Calculated properties

Crystal	Symmetry	Method	Result
ordered Mg$_{0.75}$Zn$_{0.25}$SiO$_{3}$	C2	DFT (r2SCAN)	direction-averaged optical dielectric constant 2.362; static refractive index n(0) averaged over directions 1.537
RbAlO2	I-42d	r²SCAN+D3(BJ)	direction-averaged optical dielectric constant 2.718; static refractive index n(0) averaged over directions 1.649; extraordinary minus ordinary refractive index -0.008
AuBC$_{4}$N$_{4}$	P-43m	DFT-PBEsol	direction-averaged optical dielectric constant 3.067; static refractive index n(0) averaged over directions 1.751; extraordinary minus ordinary refractive index 0.000
BaSrCl4	R-3m	DFT-PBEsol	direction-averaged optical dielectric constant 3.034; static refractive index n(0) averaged over directions 1.742; extraordinary minus ordinary refractive index 0.001